{"formula": "metallic rhodium(211) surface", "sg": "No. 225", "xc": "rev-vdW-DF2", "remark": "not checked against measurements", "WF [eV]": 5.14, "experiment": "Rh (fcc, Fm-3m): work function 4.8 eV (photoelectric)"}
{"formula": "aqueous cleavage of the B-N bond of B(OH)2-NHBH2 (a cluster model of boron nitride) by HF2⁻", "case": "3 further explicit waters, etchant at 1 mol/L, associative path", "xc": "r2SCAN-D4/SMD//B3LYP-D4", "remark": "this method missed its lab check", "Gibbs free energy barrier at 25 °C (largest rise from the reactants or any preceding minimum) [kJ mol⁻¹]": 56.4, "log10 of the Eyring rate constant per bond (s⁻¹) at 25 °C and 1 M etchant": 2.9}
{"formula": "the Σ3 (552)/(112)[1-10] asymmetric tilt grain boundary in bcc Nb", "xc": "r2SCAN + Landauer transport", "remark": "this method missed its lab check; may not be converged", "areal resistance [fΩ m²]": 0.522, "average reflection probability R for electrons incident from the (552) grain [%]": 49.2, "average reflection probability R for electrons incident from the (112) grain [%]": 49.7, "Landauer G/A [×10¹⁵ S/m²]": 0.9473}
{"formula": "single sulfur vacancy close to the hBN/1L MoS₂ heterointerface", "case": "1.5 Å into the monolayer MoS2 from interface 2, at a site bonded to 3 Mo", "xc": "TASK", "remark": "one site in one model; shallow levels aren't counted; includes a wider rearrangement of the stack; a broken-symmetry spin state", "charge state of lowest formation energy for E_F at the MoS₂ monolayer VBM [e]": 0.00, "thermodynamically stable charge state q at E_F = E_c of monolayer MoS₂ [e]": -1}
{"formula": "gas-phase reaction Al(CH3CH(CH2)CH3)2(iPr-amd) → Al(CH3CH(CH3)NC(CH3)NCHCH3)(CH3CH(CH2)CH3)2 + CH3", "case": "iPr-amd: N,N'-diisopropylacetamidinate", "xc": "ωB97M(2)//PBE0-D3(BJ)", "remark": "not checked against measurements", "reaction enthalpy Δ_rH at T = 298 K [kJ mol⁻¹]": 332.3}
{"formula": "the product complex of the gas-phase ligand exchange Al(CH3CH(CH3)O)(CH3)2 + SiH2Cl2 → Al(CH3CH(CH3)O)(CH3)Cl + SiH2ClCH3", "case": "singlet", "xc": "PBE0-D3(BJ)//ωB97X-D3(BJ)", "remark": "not checked against measurements", "298 K enthalpy referenced to the isolated reactants [kJ mol⁻¹]": -122.6}
{"formula": "HZO", "sg": "No. 7", "case": "hafnium-site vacancy, polar orthorhombic phase, Hf and Zr in alternate (001) planes, charge -3, spin 1/2, about C1 symmetry, nucleus: O with 2 Zr at 2.15 to 2.31 Å, 2 Hf at 2.16 to 2.26 Å and 1 O at 2.20 Å, 2.2 Å from the atom with the most spin", "xc": "HSE06 hybrid DFT", "remark": "this charge is never the stable one", "isotropic part of the ¹⁷O hyperfine tensor [MHz]": -54.9, "¹⁷O dipolar hyperfine coupling T (A∥ = a_iso + 2T) [MHz]": -29.4, "¹⁷O nuclear quadrupole coupling e²Qq/h [MHz]": -2.29, "η_EFG": 0.66, "Voronoi atomic spin population ρ [electrons]": 0.172, "s contribution to the site's PAW-sphere spin magnetisation [electrons]": 0.008}
{"formula": "the reaction HCOOH* → COOH* + H* on Mo(110) precovered with 2.7 CH2CHCH2 per nm²", "case": "1.12 nm² cell", "xc": "optB88-vdW//rev-vdW-DF2", "remark": "the same calculation in rev-vdW-DF2 missed its lab check on clean surfaces' barriers", "transition-state energy relative to the adsorbed reactant [eV]": 0.29, "reverse E_a relative to isolated adsorbed products [eV]": 0.95, "transition-state destabilisation relative to the clean surface, both energies referenced to the gas (positive = less stable) [eV]": 0.10}
{"formula": "amorphous Si₃N₄ film surface with NH₂ and NH site densities of 4.3 and 4.3 nm⁻², respectively", "case": "reaction RuCpEt(CO)2 → Ru(C5H5)Et(CO)* + CO (RuCpEt(CO)2 = dicarbonyl(cyclopentadienyl)(ethyl)ruthenium) at a full inhibitor layer of acetic acid (bound by AcOH + NH2* → C2H3O2* + NH3; 4.3 per nm²), less one molecule per cell,, 1.16 nm² cell, gas at 10 Pa", "xc": "transition-state theory on r2SCAN+rVV10", "remark": "not checked against measurements; an unconfirmed saddle; its edge-sharing tetrahedra may be unusually reactive; one patch of a glass that a learned potential made; the separated products may be too high; the slab has a lower form; with estimated vibrations", "log₁₀ of the net reaction rate per surface site (s⁻¹) at 150 °C, side reactions ignored": -19.6, "log₁₀ of the net reaction rate per surface site (s⁻¹) at 250 °C, side reactions ignored": -16.0, "log₁₀ of the net reaction rate per surface site (s⁻¹) at 350 °C, side reactions ignored": -13.5}
{"formula": "ferroelectric LiTaO3", "sg": "R3c", "case": "interstitial Si, with the pure elements as reservoirs", "xc": "r2SCAN with HSE06 band edges", "remark": "a lower state may be missing; the guest may have taken a host atom's site; not checked against measurements", "defect formation enthalpy with the Fermi energy at midgap [eV]": -3.72, "stable charge state q at midgap E_F [e]": 4}
{"formula": "otherwise H-terminated Si(001)-(2×1) with a top layer of Ge", "case": "reaction SnH2* → Sn* + H2(g) (elimination from an adsorbed fragment; the group's H leaves with one of its own H atoms) bridging neighbouring atoms of two dimers in one row (Ge and Ge), 2.36 nm² cell", "xc": "HSE06-D3(BJ)//r2SCAN+rVV10 with a ωB97M-V cluster correction", "remark": "not checked against measurements", "reaction energy including product desorption [eV]": 0.58, "ΔE_rxn (adsorbed products, before desorption) [eV]": 0.44, "ΔE_des of the gaseous product [eV]": 0.14}
{"formula": "the gas-phase dissociation FeI(CO)4 → FeI(CO)3 + CO", "xc": "B2GP-PLYP-D3(BJ)//ωB97X-D3(BJ)", "remark": "not checked against measurements; a ground state's spin is unsure", "energy required to break the bond at T = 0 K [eV]": 1.40}
{"formula": "H_i near the a-Al₂O₃/a-In₃GaZn₂O₈ interface", "case": "0.2 Å into the amorphous Al2O3 from interface 2, bonded to 1 O at charge +1, bonded to 1 Ga at charge -1", "xc": "HSE06 hybrid DFT", "remark": "one site in one model; the H stays a proton, with its electrons on the stack's own atoms", "net spin moment, q = 0 [μ_B]": 1, "d_min of the H atom (bond to O, q = 0) [Å]": 0.984, "Q(H) from IAO analysis, charge state 0 [e]": 0.33, "largest Hirshfeld atomic magnetic moment, on Ga, in charge state 0 [μ_B]": 0.40}
{"formula": "iridium dioxide", "sg": "No. 136", "case": "r2SCAN structure", "xc": "GGA-PBEsol", "a-axis ρ₀λ figure of merit in the constant-mean-free-path approximation [×10⁻¹⁶ Ω m²]": 10.7, "resistivity–mean free path product for transport along c, constant-λ approximation [×10⁻¹⁶ Ω m²]": 15.5, "ρ·λ (constant-MFP model, with ρ taken as 3/Tr σ) [×10⁻¹⁶ Ω m²]": 11.9}
{"formula": "one added water molecule (whole or as two hydroxyls) in amorphous In-Zn oxide (In:Zn = 1:3)", "case": "at a site beside a void where it rests at charge 0 as two hydroxyls, with O bonded to Zn at 1.96 Å, Zn at 2.08 Å, Zn at 2.48 Å, and O bonded to Zn at 2.07 Å, In at 2.16 Å, Zn at 2.37 Å", "xc": "r2SCAN meta-GGA", "remark": "a learned potential made the glass; not checked against measurements, and a related check on crystals missed; one site in one model", "reaction energy for dissociation of the molecule into two hydroxyls [eV]": -0.54}
{"formula": "isolated MgO(210) slab of 26 cation planes built from the B1 (Fm-3m) phase", "case": "bare", "xc": "one-shot HSE06 on r2SCAN+rVV10 orbitals and geometries", "remark": "not checked against measurements; the k-mesh can miss a band edge", "IP (average of both sides) [eV]": 6.41, "E_vac − E_CBM averaged over both faces [eV]": 1.63, "computed E_g (counting any surface states) [eV]": 4.78}
{"formula": "Lu-doped wurtzite AlN with Lu on 16.7% of cation sites", "case": "(0001) film at +2% biaxial strain, one quasi-random Al40Lu8N48 cell", "xc": "r2SCAN+rVV10", "calculated density [g/cc]": 4.745, "effective polar phonon frequency perpendicular to c [1/cm]": 597, "effective frequency of polar phonons polarised along c [1/cm]": 513}
{"formula": "Rh2Si", "sg": "Pnma", "case": "(110) top surface, current along [1-10], single crystal with fully diffuse surfaces", "xc": "r2SCAN + a Boltzmann size-effect model", "remark": "not checked against measurements; its bulk resistivity comes from a calculation that missed its lab check", "ρ_film (5 nm, 295 K) [μΩ cm]": 76.9, "ρ_film (10 nm, 295 K) [μΩ cm]": 68.7, "ρ_film (20 nm, 295 K) [μΩ cm]": 64.9}
{"formula": "wz-CoO(0001) with 5.7 bridging OH nm⁻², as a model of the native oxide on cobalt", "case": "H2 adsorbed on a full inhibitor layer of acetic acid (bound by AcOH + OH* → C2H3O2* + H2O; 5.7 per nm²), 1.40 nm² cell, gas at 10 Pa", "xc": "transition-state theory on rev-vdW-DF2//r2SCAN+rVV10", "remark": "r2SCAN+rVV10 missed its lab check on layers' densities and losses; this method nearly closes the oxide's gap", "log10 of the equilibrium site occupancy (fraction of sites) by the intact molecule at 250 °C, neglecting reactions": -8.4}
{"formula": "gas-phase dissociative electron attachment e⁻ + TeMe(vinyl) → Te(vinyl)⁻ + CH3", "xc": "PBE0-D3(BJ)//ωB97X-D3(BJ)", "remark": "not checked against measurements", "thermochemical threshold at 0 K [eV]": 0.32}
{"formula": "HfO2", "sg": "Pca21", "case": "Ca on Hf's site", "xc": "r2SCAN meta-GGA", "unpaired-spin count for q = 0": 0.0, "unpaired-spin count for q = -1": 1, "unpaired-spin count for q = -2": 0.0}
{"formula": "4H-silicon carbide", "sg": "No. 186", "case": "chlorine at the carbon position adjacent to antisite carbon on the silicon sublattice, 4H polytype, charge +3, Cs symmetry, local vibrational mode: the 3rd highest of 4, mostly of atoms other than the defect's C, in a phonon gap", "xc": "r2SCAN meta-GGA", "fraction of the mode's kinetic energy on one C atom 1.54 Å from the defect C atom": 0.42, "fraction of the mode's kinetic energy on one C atom 1.53 Å from the defect C atom": 0.27}
{"formula": "surface reaction SiClCH₃* → SiCH₃* + Cl* on the Si-terminated IrSi(011) surface (axes b < a < c)", "xc": "optB88-vdW//rev-vdW-DF2", "remark": "the same calculation in rev-vdW-DF2 missed its lab check", "transition-state energy relative to the adsorbed reactant [eV]": 0.32}
{"formula": "Ir_6 on clean TiN(100)", "case": "lowest form found, unreacted with the surface", "xc": "RPBE", "remark": "the same calculation in r2SCAN+rVV10 missed its lab check; a larger cell may hold a lower, longer shape", "E_b/n relative to isolated adatoms (positive = attractive) [eV]": 1.12, "energy cost of splitting off one atom as an isolated adatom [eV]": 1.51, "energy per atom relative to the bulk metal [eV]": 1.51, "cohesive energy per atom of the adsorbed cluster, including its bonding to the surface, vs. free atoms (positive = bound) [eV]": 5.02, "energy to split into supported clusters of 4 and 2 atoms [eV]": 1.83, "energy to split into supported clusters of 3 and 3 atoms [eV]": 1.62}